1T-TiTe2 (space group P-3m1), Al substituting for Ti, 1 in 9; HISS; DOS within ~0.4 eV of EF 0.155 states/eV per atom
La2Ag4ZnGa3 (space group P-4m2); LDA; DOS within ~0.4 eV of EF 0.632 states/eV per atom
TaW₂Mo₃C₃ (space group Cm), neutral vacancy on the C sublattice (V_{C}) (next to 2 Mo, 2 Ta and 2 W), 27-atom cell; WC; DOS within ~0.4 eV of EF 0.471 states/eV per atom
La₂Te₅ (space group Cmcm), neutral vacancy on the Te sublattice (V_{Te}) (site 2 of 5), 28-atom cell; r2SCAN+SOC; DOS within ~0.4 eV of EF 0.287 states/eV per atom
Y₈GaGe₃Te₄ (space group R-3m), neutral antisite Ga on the Ge sublattice (Ga_{Ge}), 32-atom cell; HSE06; DOS within ~0.4 eV of EF 0.351 states/eV per atom
Sc4GeTe3 (space group Cmmm); LDA; DOS within ~0.4 eV of EF 0.518 states/eV per atom
Hf₆VAs₂ (space group P31m), Zr substituting for Hf (Zr_{Hf}) (12-fold site), 1 in 18; OFR2; DOS within ~0.4 eV of EF 0.767 states/eV per atom
Pd6InSb (space group I4/mmm); r²SCAN; DOS within ~0.4 eV of EF 0.459 states/eV per atom
Ir₃Co (space group P-6m2); r²SCAN; DOS within ~0.4 eV of EF 0.969 states/eV per atom; spin polarization around the Fermi energy 1.93 %; largest single-site spin moment (m_max) 2.099 μB
CaCr₂B₆ (space group Immm), Mo substituting for Cr (Mo_{Cr}), 1 in 6; HSE06; DOS within ~0.4 eV of EF 0.309 states/eV per atom
Ti₂NbSn (space group P4₂/mmc); r2SCAN+SOC; DOS within ~0.4 eV of EF 1.319 states/eV per atom
ScPd₂Ni (space group P4/mmm), neutral vacancy on the Sc sublattice (V_{Sc}), 32-atom cell; r²SCAN; DOS within ~0.4 eV of EF 0.725 states/eV per atom; spin polarization around the Fermi energy -50.59 %; total magnetization of the cell 4.826 μB; largest single-site spin moment (m_max) 0.649 μB
MgLa₂Al (space group P4/mmm), Zn substituting for Al (Zn_{Al}), 1 in 8; AM05; DOS within ~0.4 eV of EF 0.870 states/eV per atom
rock-salt InTe, Sb substituting for In (Sb_{In}), 3.7% Sb; r²SCAN (remark: doubtful: the k-mesh, or the interpolation on it, may be too coarse); DOS within ~0.4 eV of EF 0.474 states/eV per atom
In2Ga2STe3 (space group R3m), neutral Ga-on-Te antisite (next to 6 Ga), 32-atom cell; r²SCAN; DOS within ~0.4 eV of EF 0.341 states/eV per atom
Ti₂NAs (space group P6₃/mmc), Bi substituting for Ti (Bi_{Ti}), 1 in 16; r²SCAN; DOS within ~0.4 eV of EF 0.407 states/eV per atom